First-principles data

Te2SeO7 [Pmn21], (100) surface, ending in O (out of TeO) over Te (out of TeO), O, SeO3, O, TeO, TeO and O, from the bulk band edges / HSE06 hybrid DFT / EA: 3.09 eV
Ba3As14 [P21/c, No. 14], Te(As) center, Wyckoff position 4e at (0.39, 0.56, 0.82) / HSE06 hybrid DFT / donor level (1+/0) above Ev: 1.25 eV / donor level (1+/0) below Ec: 0.51 eV / acceptor level (0/1-) above Ev: 1.42 eV / acceptor level (0/1-) below Ec: 0.33 eV
AlP0.754As0.246 [F-43m, No. 216], statistically disordered mixed crystal / r2SCAN meta-GGA / enthalpy of formation: -0.71 eV/atom
SmRu2Ge2 [I4/mmm, No. 139], (101) facet, outermost layer Ge, subsurface Ru / r2SCAN meta-GGA / directionally averaged tensile surface stress: 1.7 N/m
C24H18CuN2O8 [P-1, No. 2], (101) facet, outermost layer NH (out of C5O2NH4), subsurface C (out of C3OH), H (out of OH2) and C and, on the other side, outermost layer OH (out of OH2), subsurface C2OH (out of C3OH), C5O2H3 (out of C5O2NH4) and Cu / r²SCAN+rVV10 / mean surface energy γ: 0.21 J/m^2 / energy of filled surface states above the top of the valence band: 0.12 eV / offset of the empty surface band minimum below the bulk CBM: 0.65 eV / mean tensile surface stress τ (in-plane average): 0.3 N/m
ThCr2Si2-type ScCo2Si2, (103) facet, outermost layer Co, subsurface Si / r2SCAN meta-GGA / directionally averaged tensile surface stress: 0.5 N/m
Sr2YInS5 [Cmc21, No. 36], (100) facet, outermost layer a half-occupied layer of Sr2YInS5, subsurface Sr2YInS5, from the bulk band edges / r2SCAN meta-GGA / ionization potential (IP): 5.36 eV
Ag2MgSiTe4 [I-42m, No. 121], P(Si) center / r²SCAN+rVV10 with HSE06 band edges / zero-phonon energy for electron capture at a centre of charge +1: 0.93 eV / E_rel (e⁻ capture at q = +1): 0.18 eV / average phonon energy for electron capture in charge state +1: 20 meV / HR factor S, lower limit (e⁻ capture, charge state +1): 8.9 / classical barrier for electron capture by multiphonon emission at a center of charge +1: 0.79 eV / PL band maximum ħω_max for radiative capture of a CBM electron in charge state +1: 0.75 eV